{"formula": "AsTe", "sg": "Fm-3m", "case": "(110) surface, ending in half a plane of AsTe over AsTe", "xc": "r²SCAN+rVV10", "vacuum work function [eV]": 4.5}
{"formula": "BaCaSn3", "sg": "Cmce", "case": "(001) surface, ending in 2 Ba over BaSn", "xc": "DFT-r2SCAN", "vacuum work function [eV]": 2.2}